Simulation summary

| crystal | theory | In-H distance (new bond in the first product) [Å] | In-H Mayer bond order (new bond in the first product) | Hirshfeld charge on the In in the first product [e] | Al-Cl distance (new bond in the second product) [Å] | Al-Cl Mayer bond order (new bond in the second product) | Hirshfeld charge on the Al in the second product [e] |
|---|---|---|---|---|---|---|---|
| the gas-phase ligand exchange InHCl2 + AlH3 → InH2Cl + AlH2Cl | ωB97X-D3(BJ) | 1.70 | 0.95 | 0.55 | 2.10 | 1.18 | 0.52 |